{"formula": "2H-MoSe2 (P63/mmc) with P on 1.56% of the Se sites (5.0×10²⁰ cm⁻³)", "case": "bulk layered crystal, periodic array of neutral dopants, at the undoped r2SCAN+rVV10 lattice, no spin-orbit coupling", "xc": "LAK on r²SCAN+rVV10 geometries", "remark": "not checked against measurements", "fraction of the conduction band edge state on phosphorus [%]": 0.2, "exchange splitting of the conduction band minimum (minority minus majority spin) [eV]": 0.002}